rev-vdW-DF2 gives AlFI2* → AlFI* + I* on the Al-terminated Ni2Al3(10-11) surface an Al–I distance in the transition state, breaking bond of 3.62 Å, an imaginary frequency of the transition state (magnitude, rigid slab) of 34 cm-1, a Q_ads^TS (Bader, net) of -1.56 e and a zero-point energy contribution to the forward activation barrier of -0.01 eV.